amorphous InGaZnO4 (cooled at 270 K/ps), O atom (bonded to 2 In and 1 Ga; 3.73 Å from the defect) at interstitial H (charge +1; as a hydroxyl; nearest metals In at 2.5 Å, Zn at 2.5 Å, Zn at 2.7 Å, Zn at 2.7 Å and In at 2.7 Å) | r2SCAN (remark: not checked against measurements; a learned potential made the glass; without the cell's charged background, about 0.2 eV higher per unit of positive charge; with the core hole its sign may differ) | initial-state oxygen 1s core-electron binding energy minus its mean value in the film without defects 0.20 eV | initial-state O 1s core-level shift (CLS) from the same atom's binding energy in the pristine structure 0.09 eV